Simulation summary

We ran r2SCAN+rVV10 on C₁₂H₁₆Cl₂N₂O (No. 2) and found that its C 2p electron count per atom (filled states) is 2.7, its occupied C 2p band center relative to the valence band maximum is -4.97 eV, its H 1s electron count per atom (filled states) is 0.6, its occupied H 1s band center relative to the valence band maximum is -5.48 eV, its O 2p electron count per atom (filled states) is 5.0 and its occupied O 2p band center relative to the valence band maximum is -3.03 eV.